When the Σ27 (552)[1-10] symmetric tilt grain boundary in CsCl-type IrAl is calculated with r2SCAN meta-GGA (remark: a lower structure may exist; may depend on the cell's size), the maximum interstitial hole radius (hole center to nearest nucleus) is 2.13 Å.
We ran r2SCAN meta-GGA on the Σ = 17 [1-10](334) symmetrical tilt boundary in NaCl-type TiN and found that its maximum interstitial hole radius (hole center to nearest nucleus) is 1.98 Å.